Q: What does r2SCAN meta-GGA give for CoIr₂Pd (R3m, rhombohedral)?
A: The magnetic moment is 0.00 μB per atom.

Q: What does r2SCAN meta-GGA give for ZnTi₂O₄F₂ (C2, monoclinic)?
A: The magnetic moment is 0.00 μB per atom.

Task: estimate the r²SCAN+rVV10 result for LiGeO₂F (Pm, monoclinic).
Answer: magnetic moment 0.00 μB per atom

Q: What does r²SCAN+rVV10 give for Sr₂MgSb₂ (P4₂/mcm, tetragonal)?
A: The magnetic moment is 0.00 μB per atom.

Q: What does r2SCAN meta-GGA give for Fe₂Ni₂S (I4/m, tetragonal)?
A: The magnetic moment is 1.49 μB per atom.

Q: What does r2SCAN meta-GGA give for Ti₆Ni₁₇Ge₄Si₃ (I4mm, tetragonal)?
A: The magnetic moment is 0.00 μB per atom.

Task: estimate the r2SCAN meta-GGA result for ZnAl2GeAs4 (I-42m).
Answer: magnetic moment 0.00 μB per atom

Task: estimate the r²SCAN+rVV10 result for HfWMoC₂N₂H₂ (P3m1, trigonal).
Answer: magnetic moment 0.00 μB per atom

Task: estimate the r²SCAN+rVV10 result for Ba2La2ThSb3S2 (I4/mmm).
Answer: magnetic moment 0.00 μB per atom

Task: estimate the r²SCAN+rVV10 result for CsTh₃N₄ (R3̄m, rhombohedral).
Answer: magnetic moment 0.00 μB per atom

Task: estimate the r2SCAN meta-GGA result for Hg₂GeO₄ (Fddd, orthorhombic).
Answer: magnetic moment 0.00 μB per atom

Task: estimate the r²SCAN+rVV10 result for Pd₂V₅Mo₂N₆ (P3m1, trigonal).
Answer: magnetic moment 0.00 μB per atom